## the reaction MoF* → Mo* + F* on Mo(110) precovered with 8.9 C per nm², 1.12 nm² cell
optB88-vdW//rev-vdW-DF2 results
remark: the same calculation in rev-vdW-DF2 missed its lab check on clean surfaces' barriers; the surface itself rearranges; the layer rearranges into a lower form than its reference; the layer has a lower arrangement that the search missed; the barrier may be too high, as the path starts above the reactants' lowest state; the layer rearranges into a higher form than its reference, and a lower one may exist; may include a further rebuilding of the surface; the barrier may be too low, as DFT didn't follow the whole path
reverse activation barrier from the separately adsorbed products: 1.37 eV